First-principles data

formula; symmetry; system; functional; remark; result; measured
Co3NiGeSi3; No. 6; -; DFT (r2SCAN); -; density of states within about 0.2 eV of the Fermi energy 0.364 states/eV per atom; -
MnAu2; No. 139; -; rSCAN; -; "density of states within about 0.2 eV of the Fermi energy 0.274 states/eV per atom; mean carrier speed at the Fermi energy 9.389 10⁵ m/s; spin polarisation in the vicinity of the Fermi level -1.28 %; largest single-site spin moment (m_max) 3.939 Bohr magnetons"; ordered moment = 3 μB (CaC2 type, for Mn)
TiSe2; -; two-dimensional crystal, isotropic in-plane strain of -1%; DFT-PBE; -; "density of states within about 0.2 eV of the Fermi energy 0.297 states/eV per atom; total energy per atom referenced to zero strain 2.237 meV atom⁻¹; average in-plane stress σ_2D (+ tensile, − compressive) -0.698 N/m"; -
VMoSe5; I4mm; -; DFT-PBEsol; -; density of states within about 0.2 eV of the Fermi energy 0.674 states/eV per atom; -
NbMo3; No. 65; +1% [010] uniaxial strain; DFT-PBEsol; -; "density of states within about 0.2 eV of the Fermi energy 0.507 states/eV per atom; mean carrier speed at the Fermi energy 7.199 10⁵ m/s; total energy per atom referenced to zero strain 1.278 meV atom⁻¹; applied uniaxial stress (σ > 0 for tension) 2.657 GPa"; -
CoPt2NiAl4; Amm2; -; BLYP; -; density of states within about 0.2 eV of the Fermi energy 0.440 states/eV per atom; -
MnFePd3Ni3; No. 115; uniaxially strained by +1% along [110], zero transverse strain; DFT-PBE; -; "density of states within about 0.2 eV of the Fermi energy 0.691 states/eV per atom; spin polarisation in the vicinity of the Fermi level -55.39 %; largest single-site spin moment (m_max) 3.618 Bohr magnetons; total energy per atom referenced to zero strain 1.193 meV atom⁻¹; applied uniaxial stress (σ > 0 for tension) 2.833 GPa"; -
Ni4PtGe; No. 187; -; DFT (r2SCAN); -; density of states within about 0.2 eV of the Fermi energy 1.185 states/eV per atom; -
Hf2CoNiSi2; No. 160; -; DFT-PBEsol; -; "density of states within about 0.2 eV of the Fermi energy 1.238 states/eV per atom; spin polarisation in the vicinity of the Fermi level -18.47 %; largest single-site spin moment (m_max) 0.288 Bohr magnetons"; -
rutile-type RuO2; -; (001) biaxial strain, ε = +1%; DFT-PBEsol; -; "density of states within about 0.2 eV of the Fermi energy 0.604 states/eV per atom; total energy per atom referenced to zero strain 2.491 meV atom⁻¹; half-trace of the in-plane stress tensor (compression negative) 4.046 GPa"; -
W2MoGe2Si4; Cm; -; AM05; -; density of states within about 0.2 eV of the Fermi energy 0.131 states/eV per atom; -
CSi9; No. 119; -; DFT-PBEsol; doubtful; density of states within about 0.2 eV of the Fermi energy 0.050 states/eV per atom; -